Simulation summary

crystal & system & theory & remark & result \\
\hline
gaseous CrCl2 & name: chromium dichloride & binary-encounter-Bethe (BEB) theory on G0W0 levels//ωB97X-D3(BJ) & not checked against measurements & peak total electron-impact ionization cross section 10.4 Å²; electron energy at the peak of the ionization cross section 76 eV \\
CuCl(110) surface & ligand transfer Cl* + Zn(CH3)2 → CH3* + ZnCl(CH3), which hands CH3 to a top Cu atom (originally bonded to 3 Cl), 1.60 nm² cell & r2SCAN+rVV10 & this method missed its lab check on barriers; a lower path may exist; the whole slab distorted, so it may not be the real surface & activation barrier (from the adsorbed state) 0.85 eV; transition-state energy (relative to the separated reactants) -0.04 eV; reverse barrier (from the adsorbed products) 0.48 eV \\
glassy In2O3 & one H2 molecule, at one cell's bottleneck, in a ring of 3 In and 3 O atoms, centred 1.81 Å from the nearest atom of the undisturbed glass, closest contact H to O 1.71 Å, at the transition state & r2SCAN+rVV10 & a learned potential made the glass; for the intact gas, which may also react with the glass; the barrier is only a lower bound for its path & harmonic wavenumber of the guest with the glass held still (highest mode) 3530 cm-1; harmonic wavenumber of the guest with the glass held still (2nd highest mode) 1290 cm-1; harmonic wavenumber of the guest with the glass held still (3rd highest mode) 1130 cm-1; harmonic wavenumber of the guest with the glass held still (4th highest mode) 930 cm-1; harmonic wavenumber of the guest with the glass held still (5th highest mode) 870 cm-1 \\
one niobium atom incorporated on the tungsten sublattice of tetragonal WSi2 at 5.1 Å below the silicon-terminated (112) face & - & rev-vdW-DF2 & this method missed its lab check on pure metals & substitution energy (Nb taken from solid Nb, W returned to solid W) -0.33 eV \\
amorphous In-Ga-Zn-O (In:Ga:Zn = 3:2:1) & H atom (neighbours In at 1.76 Å (which has 4 O), In at 2.23 Å (5 O); nearest O at 2.57 and 2.59 Å) at interstitial H (charge -1; as H on metal; nearest metals In at 1.8 Å, In at 2.2 Å, Ga at 3.0 Å, Zn at 3.6 Å and In at 3.7 Å) & LAK on r2SCAN geometries & such values missed their lab check, which had only other elements; a learned potential made the glass; usually not the lowest form at this charge; includes a lasting rearrangement of the glass & quadrupole coupling C_Q of ²H 0.071 MHz; field-gradient asymmetry η 0.09 \\
binding of neutral C5H9NO2 to [Zr(OH)4(H2O)2] in water yielding [Zr(C5H8NO2)(OH)3(H2O)] and 2 H2O & ligand, in any protonation state: L-prolinate & ωB97M-V/C-PCM//B3LYP-D4 with no outer waters & not checked against measurements, and ωB97M-V/SMD's mean absolute error on binding constants is 9.3 log units & log10 of the equilibrium constant at 25 °C 6.8 \\
AlN(10-10) fully terminated with F on the top Al atoms and H on the top N atoms, one per atom & recoil ejection of Al from the surface, kick along the outward normal to the Al atom, which has 4 Al-N bonds to the surface and lies 2.45 Å below the highest atom, 0.93 nm² cell at 0 K, one trajectory after a recoil of 23.61 eV & r2SCAN molecular dynamics & - & kinetic energy of the Al along the normal (at 35.61 fs) 7.01 eV; kinetic energy of the Al along the normal (at 43.07 fs) 6.00 eV; kinetic energy of the Al along the normal (at 50.5 fs) 5.16 eV; kinetic energy of the Al along the normal (at 59.88 fs) 4.17 eV; kinetic energy of the Al along the normal (at 68.67 fs) 3.47 eV; kinetic energy of the Al along the normal (at 79.17 fs) 3.01 eV \\
a-Ga-Zn-O (cation ratio Ga:Zn = 5:1) & O atom (neighbours Ga at 1.82 Å (which has 4 O), Ga at 1.86 Å (3 O), Zn at 1.95 Å (3 O); 2.93 Å from the defect) at an O vacancy (charge 0; the missing O was bonded to 3 Ga; nearest metals Ga at 1.4 Å, Ga at 1.6 Å, Ga at 2.6 Å, Ga at 3.3 Å and Ga at 3.3 Å) & LAK ΔSCF on r2SCAN geometries & not checked against measurements; a learned potential made the glass; includes a lasting rearrangement of the glass & core-level O 1s binding-energy shift (relative to its element's mean in the defect-free film) -0.20 eV \\
H transfer to the surface (SiH2I2* → SiHI2* + H*) on the Si-terminated (112) slab of tetragonal MoSi2 with a preadsorbed Cl layer of 8.1 atoms nm⁻² & 1.24 nm² cell & harmonic transition-state theory on RPBE//rev-vdW-DF2 & the layer has a lower arrangement that the search missed; the surface itself rearranges; the layer rearranges into a higher form than its reference, and a lower one may exist; may include a further rebuilding of the surface & log10 of the reaction probability per collision from the gas (300 °C, if the layer doesn't block it) -34.2 \\
H-terminated 4H-SiC(000-1) (one H per top C) with 12.2 H per nm² replaced by I & 0.98 nm² cell & r2SCAN+rVV10 & a rebuilt layer, which a real surface needn't reach; from a provisional projection; on the hexagonally stacked one of this polytype's two terraces & mean ICOHP of the intact back bonds to C before the modification (surface Si bonded to 1 I of the added atoms) -7.18 eV; mean ICOHP of the intact back bonds to C after the modification (surface Si bonded to 1 I of the added atoms) -7.64 eV \\
Cp–SiCl3 bond breaking, cyclo[CH(SiCl3)CHCHCHCH]* → (Cp)* + SiCl3*, on Si/Ti-terminated C54 TiSi2 (131) (lattice parameters a < b < c) & - & r2SCAN+rVV10//rev-vdW-DF2 & the same calculation in rev-vdW-DF2 missed its lab check & activation barrier from the adsorbed reactant 0.56 eV; energy of the transition state relative to the gas-phase reactant -1.35 eV \\
a-In-Ga-O (cation ratio In:Ga = 3:1) & O atom (bonded to 4 In; 3.60 Å from the defect) at an O vacancy holding one H (charge -1; as H on metal; the missing O was bonded to 3 In and 1 Ga; nearest metals Ga at 1.7 Å, In at 1.9 Å, In at 2.4 Å, In at 2.5 Å and In at 3.6 Å) & HSE06 on r2SCAN geometries & such values missed their lab check; a learned potential made the glass; it may ionize in a larger cell; metals trap two of the electrons, and in HSE06 such forms are almost never as stable as charge +1 & quadrupole coupling C_Q of ¹⁷O 1.71 MHz \\